First-principles data

RPBE-D3//r2SCAN+rVV10 gives MoOCl4 on clean α-Al2O3(0001) (undissociated, 0.73 molecules/nm²) (remark: not checked against measurements; partly dissociated, with a bond stretched by over 18%; a bond of the surface opens) an energy of adsorption, negative when adsorption is favorable of -2.88 eV.

CCSD(T)-corrected RPA+rSE//r2SCAN+rVV10 predicts that H2S adsorbed on an α-cristobalite SiO2(101) slab carrying 4.9 Cl per nm² (undissociated, 0.61 molecules/nm²) (remark: not checked against measurements) has an energy of adsorption, negative when adsorption is favorable of -0.21 eV.

HSE06-D3//r2SCAN+rVV10 predicts that C2H4 adsorbed on bare amorphous InGaZnO4 (coverage 0.86 per nm², intact) (remark: not checked against measurements; one small patch, and a learned potential made the glass; a bond of the surface opens) has an energy of adsorption, negative when adsorption is favorable of -1.48 eV.

ωB97M-V//r2SCAN+rVV10 gives SiHMe3 adsorbed on Si(100)-(2×1), with one Cl on each dimer atom (undissociated, 0.85 molecules/nm²) (remark: not checked against measurements) an energy of adsorption, negative when adsorption is favorable of -0.31 eV.